low-cristobalite SiO2(101) (single-silanol coverage: 4.9 nm⁻²), band of the Si-O stretch of OH bonded to Si (mixed with the bend of OH bonded to Si; motion of the slab's own bonds; the lower in wavenumber of 2 such; 3 modes per cell) at the reacting site after the step O-MoOCl3* + H → O-MoOCl2* + HCl (earlier: MoOCl4 binds at O-H and loses Cl as HCl), A_cell = 1.6 nm²; r2SCAN+rVV10 (remark: not checked against measurements; the product may have lower forms); IR intensity per cell with the field normal to the surface 27 km/mol